Computed values

Within the study of doping limits (r²SCAN+rVV10, against HSE06's band edges), AcCsTe₂ in #166 is found to have a p-type doping limit above the VBM of 0.42 eV and an n-type doping limit below the CBM of -0.91 eV. ThSn in Fm-3m was studied in GGA-PBE, where its ρ equals 8.84 g/cm3, its energy relative to competing phases equals 84 meV atom⁻¹, its cohesive energy per atom equals 5.22 eV atom⁻¹ and its density of states at the Fermi level equals 0.37 per eV per atom. PtLi₂Sb in #216 was studied in r²SCAN, where its ρ equals 8.75 g/cm3, its energy relative to competing phases equals -20 meV atom⁻¹, its cohesive energy per atom equals 3.58 eV atom⁻¹ and its density of states at the Fermi level equals 0.30 per eV per atom. cubic GaN, doped with 10^15 cm⁻³ Mg, grown at 960 °C with anion share 0.8 and 10^−1 bar of hydrogen, annealed at 800 °C was studied in our DFT code (r²SCAN) (remark: hydrogen from H2 or its compound with the anion, whichever gives it the lower chemical potential), where its electronic chemical potential μ_e at T = 300 K equals 0.297 eV and its acceptor level measured from the valence-band edge equals 0.127 eV. Within VASP (PBEsol with hybrid band edges), GaAs with 20% InAs, doped with 10^16.8 cm⁻³ Be and 10^19.7 cm⁻³ Se, grown at 900 °C with anion share 0.65 (remark: an upper limit) is found to have a log₁₀ of the free-hole density n_h in cm⁻³ of 0.0000. Within VASP (PBEsol), GaAs, doped with 10^17 cm⁻³ Zn, grown at 900 °C with anion share 0 is found to have a log₁₀ of the free-hole density n_h in cm⁻³ of 17.79, a log10 of the compensating charge concentration in cm⁻³ of 13.29, a log₁₀ of the solubility C_sol in cm⁻³ of 20.23 and a dopant chemical potential relative to saturation of -1.07 eV. Within GGA-PBE, a (310)-oriented InY₃N surface in #221 is found to have a γ_surf of 1.35 J/m^2. B2 RuTa was studied in GGA-PBE, where its magnetic moment per atom equals 0.00 Bohr magnetons per atom.